a regular Si-Si bond with added H and OH near the interface of Si4O5N2 on Si(001), 1.0 Å into the Si from interface 1 | r²SCAN (remark: one site in one model; a lower structure may be missing; not checked against measurements) | binding energy (positive if bound) relative to a free H atom and a free OH radical (charge 0 before and after): 6.06 eV | binding energy (positive if bound) relative to a free H atom and a free OH radical (Fermi level at the VBM of Si): 6.06 eV | binding energy (positive if bound) relative to a free H atom and a free OH radical (Fermi level at mid-gap of Si): 6.06 eV | binding energy (positive if bound) relative to a free H atom and a free OH radical (Fermi level at the CBM of Si): 6.06 eV